Calculated properties

Calculations on Tc on Ti's site in tetragonal SrTiO3 [I4/mcm] (net spin 1 μB at charge +2 and 2 μB at charge +1) with r2SCAN meta-GGA (remark: depends on the cell's size; may include a distortion of the host itself; such energies were too low in their lab check) yield a vertical emission energy for radiative capture of an electron by the defect in charge state +2 of 0.50 eV, an E_abs for electron photoemission to the conduction band from q = +1 (vertical) of 2.02 eV, a vertical optical emission energy, defect to valence band, charge +1 before capture of 0.29 eV and a vertical photoionization energy for hole emission from charge state +2 of 1.81 eV.

Calculations on Zn-site Sn in TeZn [F-43m] (net spin 0 μB at charge +2 and 1 μB at charge +1) with DD-r²SCAN (remark: such values missed their lab check) yield a vertical emission energy for radiative capture of an electron by the defect in charge state +2 of 1.37 eV, an E_abs for electron photoemission to the conduction band from q = +1 (vertical) of 2.04 eV, a vertical optical emission energy, defect to valence band, charge +1 before capture of 0.45 eV and a vertical photoionization energy for hole emission from charge state +2 of 1.12 eV.

Calculations on O-site P in β-Ga2O3 (on the O site with 3 Ga neighbours at a mean 1.91 Å, net spin 0 μB at charge +1 and 1 μB at charge 0, in a metastable form at charge +1) with HISS (remark: a lower electronic state was found; one charge is never the lowest (negative U); the host also self-traps holes; such values missed their lab check) yield a vertical optical emission energy, defect to valence band, charge 0 before capture of 1.21 eV.

Calculations on the O–Si complex (O_i–Si_C) in 4H-CSi (on the quasi-cubic site of C, net spin 0 μB at charge +2 and 1 μB at charge +1, in a metastable form at charge +2) with r2SCAN meta-GGA (remark: one charge is never the lowest (negative U); such energies were too low in their lab check) yield a vertical emission energy for radiative capture of an electron by the defect in charge state +2 of 0.56 eV and a vertical photoionization energy for hole emission from charge state +2 of 2.05 eV.

Calculations on the P–vacancy pair (Va_Ge–P_Ge) in alpha-Ge (net spin 1 μB at charge 0 and 0 μB at charge -1) with HSE06 hybrid DFT (remark: the spin is unsure; depends on the cell's size; such energies were too low in their lab check) yield a vertical emission energy for radiative capture of an electron by the defect in charge state 0 of 0.49 eV, an E_abs for electron photoemission to the conduction band from q = -1 (vertical) of 0.71 eV, a vertical optical emission energy, defect to valence band, charge -1 before capture of 0.08 eV and a vertical photoionization energy for hole emission from charge state 0 of 0.31 eV.

Calculations on Hf-site Zn in hafnon (HfO4Si) (net spin 0 μB at charge 0 and 1 μB at charge -1, in a metastable form at charge -1) with DD-r²SCAN (remark: a lower electronic state was found; one charge is never the lowest (negative U); such values missed their lab check) yield a vertical emission energy for radiative capture of an electron by the defect in charge state 0 of 1.53 eV and a vertical photoionization energy for hole emission from charge state 0 of 7.05 eV.

With HISS, we obtain for Sc on Hf's site next to a vacancy of O in monoclinic HfO2 [P21/c] (on the O site with 4 Hf neighbours at a mean 2.20 Å, net spin 0 μB at charge -1 and 1 μB at charge -2) (remark: the pair isn't bound at some charges; the host also self-traps holes; such values missed their lab check) a vertical optical emission energy, defect to valence band, charge -2 before capture of 5.51 eV.

With DD-r²SCAN, we obtain for Cr on Ti's site in anatase TiO2 [I41/amd] (net spin 1 μB at charge +1 and 2 μB at charge 0) (remark: the host also self-traps holes; such values missed their lab check) a vertical optical emission energy, defect to valence band, charge 0 before capture of 0.28 eV and a vertical photoionization energy for hole emission from charge state +1 of 2.55 eV.

With DD-r²SCAN, we obtain for O-site As in bixbyite In2O3 (net spin 1 μB at charge +2 and 0 μB at charge +1) (remark: it has rearranged away from the named sites; one charge is never the lowest (negative U); the host also self-traps holes; such values missed their lab check) a vertical optical emission energy, defect to valence band, charge +1 before capture of 1.19 eV and a vertical photoionization energy for hole emission from charge state +2 of 2.85 eV.

With DD-r²SCAN, we obtain for In on Zn's site next to a vacancy of O in wurtzite ZnO [P63mc] (net spin 0 μB at charge +3 and 1 μB at charge +2, in a metastable form at charge +3) (remark: one charge is never the lowest (negative U); the pair isn't bound at some charges; such values missed their lab check) a vertical emission energy for radiative capture of an electron by the defect in charge state +3 of 0.99 eV and a vertical photoionization energy for hole emission from charge state +3 of 2.36 eV.

Calculations on the Pt interstitial in sapphire (Al2O3) (net spin 1 μB at charge -1 and 0 μB at charge -2, in a metastable form at charge -2) with HSE06 hybrid DFT (remark: one charge is never the lowest (negative U); such energies were too low in their lab check) yield a vertical emission energy for radiative capture of an electron by the defect in charge state -1 of 0.53 eV, an E_abs for electron photoemission to the conduction band from q = -2 (vertical) of 3.60 eV, a vertical optical emission energy, defect to valence band, charge -2 before capture of 4.52 eV and a vertical photoionization energy for hole emission from charge state -1 of 7.58 eV.

With r2SCAN meta-GGA, we obtain for O-site C in monoclinic O2Zr (on the O site with 3 Zr neighbours at a mean 2.09 Å, net spin 1 μB at charge +3 and 2 μB at charge +2) (remark: it has rearranged away from the named sites; one charge is never the lowest (negative U); the spin is unsure; the host also self-traps holes; such energies were too low in their lab check) a vertical optical emission energy, defect to valence band, charge +2 before capture of 0.37 eV.

With DD-r²SCAN, we obtain for the H–Sn complex (H_i–Sn_Ga) in α-GaN (net spin 1 μB at charge +1 and 0 μB at charge 0, in a metastable form at charge 0) (remark: one charge is never the lowest (negative U); such values missed their lab check) a vertical emission energy for radiative capture of an electron by the defect in charge state +1 of 0.46 eV, an E_abs for electron photoemission to the conduction band from q = 0 (vertical) of 2.13 eV, a vertical optical emission energy, defect to valence band, charge 0 before capture of 1.56 eV and a vertical photoionization energy for hole emission from charge state +1 of 3.23 eV.

With r2SCAN meta-GGA, we obtain for the Si–As complex (Si_i–As_Si) in diamond cubic Si (net spin 0 μB at charge +1 and 1 μB at charge 0) (remark: it has rearranged away from the named sites; such energies were too low in their lab check) a vertical emission energy for radiative capture of an electron by the defect in charge state +1 of 0.36 eV and a vertical photoionization energy for hole emission from charge state +1 of 0.41 eV.

With HISS, we obtain for La-site Si in hexagonal La2O3 (net spin 1 μB at charge 0 and 0 μB at charge -1, in a metastable form at charge 0) (remark: one charge is never the lowest (negative U); the host also self-traps holes; such values missed their lab check) a vertical optical emission energy, defect to valence band, charge -1 before capture of 2.79 eV and a vertical photoionization energy for hole emission from charge state 0 of 5.69 eV.

Calculations on Y-site Sb in bixbyite O3Y2 (on the Y site with 6 O neighbours at a mean 2.28 Å, net spin 0 μB at charge 0 and 1 μB at charge -1, in a metastable form at charge -1) with r2SCAN meta-GGA (remark: one charge is never the lowest (negative U); the host also self-traps holes; such energies were too low in their lab check) yield a vertical optical emission energy, defect to valence band, charge -1 before capture of 2.36 eV.

Calculations on the H–N complex (H_i–N_O) in GaInO4Zn [P2/m] (with its cations ordered, on the O site with 2 Ga + 2 Zn neighbours at a mean 2.03 Å, net spin 1 μB at charge +3 and 0 μB at charge +2, in a metastable form at charge +2) with HISS (remark: one charge is never the lowest (negative U); the pair isn't bound at some charges; such values missed their lab check) yield a vertical emission energy for radiative capture of an electron by the defect in charge state +3 of 0.82 eV, an E_abs for electron photoemission to the conduction band from q = +2 (vertical) of 3.98 eV, a vertical optical emission energy, defect to valence band, charge +2 before capture of 0.06 eV and a vertical photoionization energy for hole emission from charge state +3 of 3.22 eV.

Calculations on the vacancy–P complex (Va_N–P_Si) in beta-N4Si3 (on the N site with 3 Si neighbours at a mean 1.74 Å, net spin 0 μB at charge +2 and 1 μB at charge +1) with HSE06 hybrid DFT (remark: one charge is never the lowest (negative U); such energies were too low in their lab check) yield a vertical emission energy for radiative capture of an electron by the defect in charge state +2 of 2.77 eV, an E_abs for electron photoemission to the conduction band from q = +1 (vertical) of 5.69 eV, a vertical optical emission energy, defect to valence band, charge +1 before capture of 0.08 eV and a vertical photoionization energy for hole emission from charge state +2 of 3.00 eV.

With DD-r²SCAN, we obtain for S on Zn's site in zinc-blende ZnS [F-43m] (net spin 0 μB at charge +2 and 1 μB at charge +1) (remark: the spin is unsure; a lower electronic state was found; such values missed their lab check) a vertical emission energy for radiative capture of an electron by the defect in charge state +2 of 2.27 eV and a vertical photoionization energy for hole emission from charge state +2 of 1.66 eV.

With r2SCAN meta-GGA, we obtain for the Zr–S complex (Zr_Si–S_O) in alpha-quartz O2Si [P3221] (net spin 1 μB at charge +1 and 0 μB at charge 0) (remark: it has rearranged away from the named sites; such energies were too low in their lab check) a vertical emission energy for radiative capture of an electron by the defect in charge state +1 of 3.76 eV, an E_abs for electron photoemission to the conduction band from q = 0 (vertical) of 6.53 eV, a vertical optical emission energy, defect to valence band, charge 0 before capture of 0.07 eV and a vertical photoionization energy for hole emission from charge state +1 of 2.84 eV.

With HSE06 hybrid DFT, we obtain for Sn-site Fe in rutile O2Sn [P42/mnm] (net spin 3 μB at charge +1 and 4 μB at charge 0) (remark: a lower electronic state was found; such energies were too low in their lab check) a vertical emission energy for radiative capture of an electron by the defect in charge state +1 of 1.36 eV and a vertical photoionization energy for hole emission from charge state +1 of 1.50 eV.

With HISS, we obtain for a vacant Ge site in argutite (GeO2) (net spin 2 μB at charge 0 and 1 μB at charge -1) (remark: the same atoms are lower as another defect; such values missed their lab check) a vertical emission energy for radiative capture of an electron by the defect in charge state 0 of 1.12 eV, an E_abs for electron photoemission to the conduction band from q = -1 (vertical) of 4.09 eV, a vertical optical emission energy, defect to valence band, charge -1 before capture of 0.95 eV and a vertical photoionization energy for hole emission from charge state 0 of 3.92 eV.

Calculations on Si-site Cu in N2OSi2 [Cmc21] (net spin 3 μB at charge 0 and 2 μB at charge -1) with HISS (remark: such values missed their lab check) yield a vertical emission energy for radiative capture of an electron by the defect in charge state 0 of 4.68 eV, an E_abs for electron photoemission to the conduction band from q = -1 (vertical) of 6.68 eV, a vertical optical emission energy, defect to valence band, charge -1 before capture of 0.75 eV and a vertical photoionization energy for hole emission from charge state 0 of 2.75 eV.

With HSE06 hybrid DFT, we obtain for interstitial B in BN [F-43m] (net spin 1 μB at charge +2 and 0 μB at charge +1) (remark: one charge is never the lowest (negative U); such energies were too low in their lab check) a vertical emission energy for radiative capture of an electron by the defect in charge state +2 of 1.96 eV and a vertical photoionization energy for hole emission from charge state +2 of 3.83 eV.

Calculations on the vacancy–Si complex (Va_O–Si_Hf) in HfO4Zr [Pc] (on the O site with 2 Hf + 1 Zr neighbours at a mean 2.11 Å, net spin 1 μB at charge +1 and 0 μB at charge 0, in a metastable form at charge +1) with r2SCAN meta-GGA (remark: it has rearranged away from the named sites; one charge is never the lowest (negative U); the host also self-traps holes; such energies were too low in their lab check) yield a vertical optical emission energy, defect to valence band, charge 0 before capture of 0.70 eV and a vertical photoionization energy for hole emission from charge state +1 of 3.42 eV.

Calculations on the vacancy–Si complex (Va_Al–Si_Al) in wurtzite AlN [P63mc] (net spin 3 μB at charge +1 and 2 μB at charge 0) with DD-r²SCAN (remark: the spin is unsure; such values missed their lab check) yield a vertical emission energy for radiative capture of an electron by the defect in charge state +1 of 4.06 eV, an E_abs for electron photoemission to the conduction band from q = 0 (vertical) of 5.49 eV, a vertical optical emission energy, defect to valence band, charge 0 before capture of 1.16 eV and a vertical photoionization energy for hole emission from charge state +1 of 2.58 eV.